First-principles data

We ran revTPSS on Co2Pt3PdNi2 in Pmm2 (-3% equibiaxial strain in (100)) and found that its mean density of states in a window of roughly ±0.2 eV centred on E_F is 1.122 states/eV per atom, its spin polarization near the Fermi level is -59.78 % and its largest on-site spin moment is 1.966 μB.
We ran PBE on Pb7Sn in P3m1 and found that its mean density of states in a window of roughly ±0.2 eV centred on E_F is 0.273 states/eV per atom.
When CoPdGe2 in P21 (-3% biaxial strain in the (001) plane, other dimensions held) is calculated with vdW-DF-cx, the mean density of states in a window of roughly ±0.2 eV centred on E_F is 0.510 states/eV per atom.
When Rh2CoNiAl4 in P4/mmm is calculated with r2SCAN, the mean density of states in a window of roughly ±0.2 eV centred on E_F is 0.406 states/eV per atom, the spin polarization near the Fermi level is 30.75 % and the largest on-site spin moment is 0.847 μB.
We ran rSCAN on AuGaOTe in R3m (external pressure of 2 GPa) and found that its mean density of states in a window of roughly ±0.2 eV centred on E_F is 0.249 states/eV per atom.
When CsCl-type ZrIr is calculated with BLYP (remark: doubtful), the mean density of states in a window of roughly ±0.2 eV centred on E_F is 1.062 states/eV per atom and the ⟨v_F⟩ is 4.884 10⁵ m/s.
When Ga4N3P in P-6m2 is calculated with PBEsol (remark: doubtful), the mean density of states in a window of roughly ±0.2 eV centred on E_F is 0.024 states/eV per atom.
When Dy3AlN in Pm-3m is calculated with MS2, the mean density of states in a window of roughly ±0.2 eV centred on E_F is 1.667 states/eV per atom, the spin polarization near the Fermi level is -85.23 % and the largest on-site spin moment is 4.677 μB.
When TaV2MoSe6 in R3 is calculated with r2SCAN, the mean density of states in a window of roughly ±0.2 eV centred on E_F is 0.714 states/eV per atom, the spin polarization near the Fermi level is 17.08 % and the largest on-site spin moment is 2.154 μB.
We ran r²SCAN+SOC on LiCaGa in P-6m2 (using the LiCaSn cell parameters) (remark: doubtful) and found that its mean density of states in a window of roughly ±0.2 eV centred on E_F is 0.740 states/eV per atom.
We ran r2SCAN on TiMo3 in Cmmm (using the WMo3 cell parameters) and found that its mean density of states in a window of roughly ±0.2 eV centred on E_F is 0.829 states/eV per atom and its ⟨v_F⟩ is 4.630 10⁵ m/s.
We ran LDA on Zr2CoAg in Amm2 (-0.5% equibiaxial strain in (010)) and found that its mean density of states in a window of roughly ±0.2 eV centred on E_F is 0.876 states/eV per atom and its ⟨v_F⟩ is 2.181 10⁵ m/s.
We ran PBE on TaMo5 in P2/m (-1.5% uniaxial deformation along [010]) and found that its mean density of states in a window of roughly ±0.2 eV centred on E_F is 0.501 states/eV per atom.
When In4GaPAs4 in I4mm (-1.5% uniaxial strain along [100]) is calculated with PBE, the mean density of states in a window of roughly ±0.2 eV centred on E_F is 0.553 states/eV per atom, the E_strained − E_unstrained is 0.813 meV atom⁻¹ and the applied uniaxial stress (σ > 0 for tension) is -0.895 GPa.
When B20 nickel monosilicide in P2_13 (+2% uniaxial deformation along [001]) is calculated with r2SCAN, the mean density of states in a window of roughly ±0.2 eV centred on E_F is 0.308 states/eV per atom.
We ran PBE on CsCl-type ruthenium monosilicide (using the RuAl cell parameters) and found that its mean density of states in a window of roughly ±0.2 eV centred on E_F is 0.154 states/eV per atom.
When Zr2NiZnAl2 in C2/m is calculated with PBEsol, the mean density of states in a window of roughly ±0.2 eV centred on E_F is 0.737 states/eV per atom.
When rhombohedral Ni3Se2 in R32 (-1% biaxial strain in the (0001) plane) is calculated with revPBE, the mean density of states in a window of roughly ±0.2 eV centred on E_F is 0.402 states/eV per atom.
We ran PBEsol on SrFePt in Imma (+1.2% uniaxial deformation along [100]) and found that its mean density of states in a window of roughly ±0.2 eV centred on E_F is 0.808 states/eV per atom, its spin polarization near the Fermi level is -53.86 %, its largest on-site spin moment is 2.639 μB, its E_strained − E_unstrained is 0.932 meV atom⁻¹ and its applied uniaxial stress (σ > 0 for tension) is 1.155 GPa.
We ran PBE on Ni6SbTe2 in I4mm (+3.38% shear strain between [001] and [100]) and found that its mean density of states in a window of roughly ±0.2 eV centred on E_F is 0.713 states/eV per atom.
When NiAs-type PtSn in P63/mmc is calculated with LAK, the mean density of states in a window of roughly ±0.2 eV centred on E_F is 0.336 states/eV per atom and the ⟨v_F⟩ is 10.85 10⁵ m/s.
We ran PBE on CuPt-type GaAs0.5Sb0.5 (external pressure of 6 GPa) and found that its mean density of states in a window of roughly ±0.2 eV centred on E_F is 0.016 states/eV per atom.
When TiWO5 in Pm is calculated with PBEsol (remark: doubtful: it relaxed to a cell whose proportions differ from the given one's by over 8%), the mean density of states in a window of roughly ±0.2 eV centred on E_F is 0.108 states/eV per atom.
When CaFeCoBi2 in I-4m2 is calculated with r2SCAN, the mean density of states in a window of roughly ±0.2 eV centred on E_F is 0.546 states/eV per atom, the spin polarization near the Fermi level is -48.13 % and the largest on-site spin moment is 2.946 μB.